First-principles data

Compound	Symmetry	Theory	Remark	Formation energy [eV/atom]
cubic GeSi5N8	F-43m	PET-OMAD-S (machine-learned potential)	-	-1.0
triclinic TaVTi2Se8	P-1	HSE	doubtful: it includes the strain energy of another functional's geometry	-1.1
monoclinic Ag2ZnSnS3Te	Cm	r²SCAN	-	-0.4
monoclinic AlGa3S4I4	Cm	rVV10	-	-0.9
tetragonal La2CrIr3P4	P-4m2	MACE-MPA-0 (machine-learned potential)	-	-1.0
rhombohedral Sr8AuN4	R-3m	r²SCAN	-	-0.7
orthorhombic Zr3W3Ir2	Pmm2	MS-PBEl	doubtful: it includes the strain energy of another functional's geometry	-0.2
K2FeFCl4	P4/mmm	GGA-PBEsol	not the ground state	-1.7
monoclinic Na2Li2IrO4	C2/m	GGA-PBEsol	-	-1.4
rhombohedral Sn3GePb10	R3m	GGA-PBEsol	-	0.3
monoclinic MgSbTe2I	C2/m	mBEEF	-	-0.6
cubic Mn2CuCd	F-43m	PET-OMat-S (machine-learned potential)	-	0.3
rhombohedral Hf5ZrSe3	R3	MS-B86bl	-	-0.7
monoclinic YTeS	Cm	GGA-PBEsol	-	-1.4
hexagonal Zr4SiCdC2	P-6m2	r²SCAN	-	-0.8
trigonal RaAs2O6	P-31m	HSE	-	-1.8
orthorhombic BaRu2Ga5	Immm	GGA-PBEsol	-	-0.3
trigonal TiMoTaC3	P3m1	r²SCAN	-	-0.6
orthorhombic Ti3TaNb2GeSi2	Imm2	HSE	doubtful: it includes the strain energy of another functional's geometry	-0.7
tetragonal Ti2Fe2Co2AlGa	P-4m2	TPSS	doubtful: it includes the strain energy of another functional's geometry	-0.6
tetragonal ZrTiPd2	P4/mmm	DFT-LDA	doubtful: it includes the strain energy of another functional's geometry	-0.6
tetragonal PbHg2ZnTe4	I-4	HSE	-	-0.3
Sr3Ca3As4P2	P-62m	PET-OMAD-S+D3(BJ) (machine-learned potential)	-	-1.1
orthorhombic Cd2SnGeAs4	Ama2	AM05	doubtful: it includes the strain energy of another functional's geometry	0.0